Crystal & Space group & System & Functional & Result \\
\hline
Ir$_3$La$_8$Te$_4$Se & R$\bar{3}$m & Mössbauer signal from 193Ir nuclei & r2SCAN+rVV10 & Ir isomer shift δ (vs. Ir metal) 3.57 mm/s \\
IrRh$_5$Zr$_2$ & Pbam & Mössbauer signal from 193Ir nuclei & r2SCAN meta-GGA & Ir isomer shift δ (vs. Ir metal) 1.01 mm/s \\
SnIn$_2$PbCl$_6$ & R3 & - & r2SCAN+rVV10 & hole effective mass in the ab plane 3.0 mₑ; c-axis hole mass m$_h$,c 14 mₑ \\
Fe$_2$YSi$_2$ & I4/mmm & - & r2SCAN meta-GGA & spectral reflectance R(λ) at 450 nm 39 %; spectral reflectance R(λ) at 550 nm 46 %; spectral reflectance R(λ) at 633 nm 48 %; spectral reflectance R(λ) at 650 nm 48 % \\
Cs2NaCrH6 & P-3m1 & - & r2SCAN meta-GGA & volume 20 Å3/atom \\
MnN$_4$H$_8$Cl$_2$ (dichlorobis(hydrazine)manganese(II)) & C2/m & - & r2SCAN+rVV10 & C$_{44}$ 14.7 GPa; C$_{55}$ 14.0 GPa; C$_{66}$ 14.9 GPa; C$_{15}$ -4.0 GPa; C$_{25}$ 2.0 GPa; C$_{35}$ -9.5 GPa \\
NpBaCs$_2$F$_8$ & I$\bar{4}$m2 & - & r2SCAN+U & magnetic moment per atom 0.2 Bohr magnetons per atom \\
Sr4YSe5 & I4/m & - & r2SCAN+rVV10 & C$_{11}$ 118 GPa; C$_{12}$ 27.1 GPa; C$_{13}$ 14.8 GPa; C$_{33}$ 132 GPa; C$_{44}$ 23.8 GPa; C$_{66}$ 36.7 GPa \\
Y$_3$CBiN & P$\bar{3}$m1 & - & r2SCAN meta-GGA & Im ε$_{inter}$ at ħω = 3 eV 7.3; Im ε$_{inter}$ at ħω = 5 eV 7.1 \\
HgZnAsO$_5$H & Pnma & - & r2SCAN meta-GGA & c-axis hole mass m$_h$,c 2.4 mₑ; hole eff. mass (a direction) 3.4 mₑ; hole mass along the b-axis 4.5 mₑ \\
Sc$_3$Br$_7$Cl & Cm & - & r2SCAN+rVV10 & μ$_{0M}$ 0.038 T; spin polarization ratio at the Fermi level 100 % \\
Co$_9$Mg$_2$Sc & R$\bar{3}$m & - & r2SCAN meta-GGA & μ$_{0M}$ 1.06 T; spin polarization ratio at the Fermi level -58 % \\
Cu$_2$Nb$_3$Ti$_2$ & C2/m & - & r2SCAN meta-GGA & bulk modulus B$_0$ 147 GPa \\
Co$_6$ScGe$_6$ & P$\bar{6}$2m & - & r2SCAN meta-GGA & (ρλ)_max (worst transport axis) 57.7 ×10⁻¹⁶ Ω m² \\
Mn$_6$CrB$_2$ & Immm & - & r2SCAN meta-GGA & μ$_{0M}$ 1.77 T; spin polarization ratio at the Fermi level -26 % \\
La$_2$SrBa$_3$Te$_6$ & C2/m & - & HSE06 hybrid DFT & calculated band gap in the presence of spin-orbit coupling 0.00 eV \\